| crystal | case | functional | remark | zero-point correction to the forward barrier (with hydrogen) [eV] | zero-point correction to the forward barrier (with deuterium) [eV] | zero-point correction to the reverse barrier (with hydrogen) [eV] | zero-point correction to the reverse barrier (with deuterium) [eV] | zero-point correction to the reaction energy (with hydrogen) [eV] | zero-point correction to the reaction energy (with deuterium) [eV] |
|---|---|---|---|---|---|---|---|---|---|
| a Ge dangling bond (backed by two Ge and one O) near the interface of Al2O3 on Ge(001) | 0.3 Å into the Ge from interface 2, the lower (001) face of Ge against Al2O3, total charge +1, reaction: among the atoms of Ge-H + H in a bond of the channel, a step that breaks Ge-H, Ge-H, Ge-H and O-Al and forms Ge-H, Ge-Ge and O-H | r²SCAN | one path at one site in one model; a more direct path may be much lower; more than one step, with one saddle converged; only H's modes are counted; not checked against measurements | -0.080 | -0.056 | -0.193 | -0.136 | 0.113 | 0.080 |
| an Al dangling bond (backed by three N) near the interface of Si3N4 on the polar faces of Al0.25Ga0.75N | 0.7 Å into the Al0.25Ga0.75N from interface 1, the metal face, (0001), of Al0.25Ga0.75N against Si3N4, total charge 0, reaction: among the atoms of Al-H + HF, a step that breaks Al-H and N-H and forms H-H | r²SCAN | one path at one site in one model; a more direct path may be much lower; only H's modes are counted; not checked against measurements | -0.145 | -0.103 | -0.070 | -0.049 | -0.075 | -0.053 |
| silicon dangling bond with two Si neighbors and one O neighbor, near the interface between Si(001) and SiO2 | 1.2 Å into the Si from interface 1, total charge 0, reaction: Si-H + H2O → Si-OH + H2 | r²SCAN | one path at one site in one model; the products have a lower arrangement; only H's modes are counted; not checked against measurements | -0.169 | -0.119 | -0.058 | -0.041 | -0.111 | -0.079 |
| O vacancy near the amorphous ZrO2/amorphous SiO2 interface | 1.2 Å into the amorphous ZrO2 from interface 1, total charge 0, reaction: the O vacancy + H2 → 2 H on its cations | r²SCAN | one path at one site in one model; the bonds that change differ from those named; the H2 is bound to the site; may include a change elsewhere in the stack; only H's modes are counted; not checked against measurements | -0.037 | -0.026 | -0.027 | -0.019 | -0.010 | -0.007 |